Calculated properties

Calculations on Nb3WSi2C6 (#156) with GGA-PBEsol yield a volume of 12.5 Å³/atom.

With AM05, we obtain for NbTiN (#129) a volume of 12.7 Å³/atom.

With PET-OMAD-S (machine-learned potential), we obtain for Cs2SiH6 (#225) (+1% uniaxial deformation along [001]) a volume of 16.3 Å³/atom.

Calculations on MgTi2O4 (Fd-3m) with MACE-MPA-0 (machine-learned potential) yield a volume of 11.1 Å³/atom.

With GGA-PBEsol, we obtain for NaGaCr2O8 (#12) a volume of 13.3 Å³/atom.

With rigid-ion Morse (force field), we obtain for 9R-BaSiO3 ((0001) plane strained biaxially by -1.5%) a volume of 12.0 Å³/atom.

Calculations on Ge7SiC8 (R3m) with rev-vdW-DF2 yield a volume of 12.5 Å³/atom.

With GGA-PBEsol, we obtain for AgCrTeF2 (#123) (parallel (FM) spin order) a volume of 17.5 Å³/atom.